At the DD-r2SCANH with spin-orbit coupling level, GeS2 in No. 122 shows an excess of the least direct gap over the band gap by DD-r2SCANH of 0.19 eV.
According to DD-r2SCANH with spin-orbit coupling, ordered BeTe0.75Se0.25 in No. 215 has an excess of the least direct gap over the band gap by DD-r2SCANH of 0.00 eV.
At the DD-r2SCANH with spin-orbit coupling level, cubic BaZrO3 shows an excess of the least direct gap over the band gap by DD-r2SCANH of 0.23 eV.
According to DD-r2SCANH with spin-orbit coupling, ordered Ga0.2Al0.8P in No. 36 has an excess of the least direct gap over the band gap by DD-r2SCANH of 0.06 eV.
According to DD-r2SCANH with spin-orbit coupling, ordered Hf0.5Zr0.5O2 in No. 115 has an excess of the least direct gap over the band gap by DD-r2SCANH of 0.08 eV.
At the DD-r2SCANH with spin-orbit coupling level, monoclinic AlNbO4 shows an excess of the least direct gap over the band gap by DD-r2SCANH of 0.24 eV.
At the DD-r2SCANH with spin-orbit coupling level, K2AgInP2 in No. 72 shows an excess of the least direct gap over the band gap by DD-r2SCANH of 0.00 eV.
According to DD-r2SCANH with spin-orbit coupling, GaO in No. 58 has an excess of the least direct gap over the band gap by DD-r2SCANH of 0.00 eV.
According to DD-r2SCANH, KMgHF2 in No. 51 has an excess of the least direct gap over the band gap by DD-r2SCANH of 0.00 eV.
According to DD-r2SCANH with spin-orbit coupling, LiHgPS4 in I-4 has an excess of the least direct gap over the band gap by DD-r2SCANH of 0.23 eV.
At the DD-r2SCANH with spin-orbit coupling level, NaGaTe2 in No. 33 shows an excess of the least direct gap over the band gap by DD-r2SCANH of 0.00 eV.
According to DD-r2SCANH with spin-orbit coupling, ordered Ge0.25Si0.75 in No. 33 has an excess of the least direct gap over the band gap by DD-r2SCANH of 0.04 eV.